Within r2SCAN, cubic Ir2TiGe (space group Fm-3m, cubic) is found to have a cell volume per atom of 14.7 Å³/atom.

Within r2SCAN, the (111) surface of tetragonal FeCu2Al7 (space group P4/mnc, tetragonal) (spin polarization neglected) is found to have a workfunction of 4.24 eV.

Within the study of a defect (r2SCAN, against HSE06's band edges), B on Si's site in orthorhombic ZnSiN2 (space group Pna21) is found to have a defect formation energy for a midgap Fermi level, minimized over the allowed atomic chemical potentials of 2.15 eV.

AlVO4 (space group I-43d) was studied in HSE06, where its calculated bandgap equals 5.21 eV.

Within r2SCAN+rVV10, rhombohedral K2Ti(OH)6 (space group R-3, rhombohedral) is found to have a crystallographic density D_x of 2.63 g/cm3, an energy above the convex hull of competing phases of 2 meV per atom and an energy of cohesion of 4.28 eV/atom.

Within r2SCAN+rVV10, monoclinic Zn3Ga2Al4Se12 (space group C2, monoclinic) is found to have a formation energy of -0.88 eV/atom.

The (001) surface of tetragonal BaSrScO3Cl (space group P-421m, tetragonal) was studied in r2SCAN, where its surface energy equals 0.14 J/m².

AlV3Mo6S18 (space group P63/mmc) was studied in r2SCAN, where its shear modulus equals 47 GPa and its E-modulus equals 115 GPa.

Within r2SCAN+U, NaYCo6F16 (space group I422) is found to have a cell volume per atom of 11.3 Å³/atom.

tetragonal Ta10NbPd (space group P4/mmm, tetragonal) was studied in r2SCAN, where its specific surface energy of the easiest face in its most favourable termination equals 2.01 J/m².

Within r2SCAN+rVV10, trigonal CdZn2Sn3N6 (space group P31m, trigonal) is found to have a calculated bandgap of 0.68 eV.

hexagonal LiSnP (space group P63mc, hexagonal) was studied in r2SCAN+rVV10, where its energy cost of exfoliation per unit area (ΔE_exf) equals 38.3 meV Å⁻².

Within r2SCAN, the (110) surface of cubic ScNi4Sn (space group F-43m, cubic) (spin polarization neglected) is found to have a surface energy of 1.77 J/m².

Within r2SCAN+U, triclinic Ni8HfNb15O48 (space group P1, triclinic) is found to have a crystallographic density D_x of 5.80 g/cm3 and an energy above the convex hull of competing phases of 15 meV per atom.

cubic V3(PO4)2 (space group P4332, cubic) was studied in r2SCAN+U, where its maximum local magnetic moment equals 2.19 Bohr magnetons, its saturation magnetization equals 0.00 T and its lowest energy among non-FM spin configurations, referenced to FM equals -199 meV per magnetic atom.

The (100) surface of WSeS (space group Pnnm) was studied in r2SCAN+rVV10, where its semi-local DFT electron affinity (EA) equals 4.01 eV and its semilocal ionization energy equals 5.10 eV.

Within r2SCAN, the (112) surface of tetragonal LiHfRh4Ga2 (space group P4/mmm, tetragonal) is found to have a surface energy of 1.89 J/m².

rhombohedral PbNi2V2O8 (space group R-3, rhombohedral) was studied in r2SCAN+U, where its B_0 equals 89 GPa.

Within r2SCAN+rVV10, cubic RbAu (space group Pm-3m, cubic) is found to have a formation energy of -0.26 eV/atom.

rhombohedral Ca3SiO5 (space group R3m, rhombohedral) was studied in an estimate of Ce³⁺'s light (r2SCAN+U ΔSCF and a learned potential's force constants, scaled to measurement), where its estimated Ce³⁺ 5d→4f emission energy equals 2.53 eV.

Carbon on the nitrogen site (C_N) in orthorhombic ordered Ga0.25Al0.75N (space group Pmn21, orthorhombic) was studied in the study of a defect (r2SCAN, against HSE06's band edges, with one trapped carrier's self-interaction removed), where its defect formation energy for a midgap Fermi level, minimized over the allowed atomic chemical potentials equals 2.73 eV.

Nb3Se2 (space group I4/mmm) was studied in optB86b-vdW, where its magnetic moment per atom equals 0.00 μB/atom.

Within r2SCAN, hexagonal HfTe (space group P-6m2, hexagonal) is found to have a shear modulus of 61 GPa and an E-modulus of 154 GPa.

monoclinic Sc7CrO12 (space group C2/c, monoclinic) was studied in HSE06, where its cell volume per atom equals 11.6 Å³/atom.

Within r2SCAN, monoclinic CsRuIr2As3 (space group C2/m, monoclinic) is found to have a shear modulus of 24 GPa and an E-modulus of 59 GPa.

Within r2SCAN, orthorhombic ordered Rb2SrTa1.5Nb0.5O7 (space group Amm2, orthorhombic) is found to have a cell volume per atom of 15.1 Å³/atom.

tetragonal CaY2ZnAl2Hf2O12 (space group I-42d, tetragonal) was studied in HSEsol, where its magnetic moment per atom equals 0.00 μB/atom.

monoclinic CrNi2 (space group C2/m, monoclinic) was studied in r2SCAN, where its maximum local magnetic moment equals 2.54 Bohr magnetons, its saturation magnetization equals 0.25 T, its absolute spin polarisation at the Fermi level equals 17 % and its lowest energy among non-FM spin configurations, referenced to FM equals -240 meV per magnetic atom.

Within HSE06, trigonal ordered Na0.5Li0.5NbTe2 (space group P-3m1, trigonal) is found to have a calculated direct gap E_g^dir of 1.20 eV and a calculated band gap including spin-orbit coupling of 0.81 eV.

Within r2SCAN, Nb2AuSi2Sb2 (space group P-4m2) is found to have a shear modulus of 23 GPa and an E-modulus of 65 GPa.

Within r2SCAN+rVV10, orthorhombic VOF3 (space group Cmc21, orthorhombic) is found to have a calculated direct gap E_g^dir of 3.66 eV.

The (101) surface of tetragonal Ti3Pt4Sb4 (space group I-42m, tetragonal) was studied in r2SCAN+rVV10, where its semi-local DFT electron affinity (EA) equals 3.94 eV and its semilocal ionization energy equals 4.85 eV.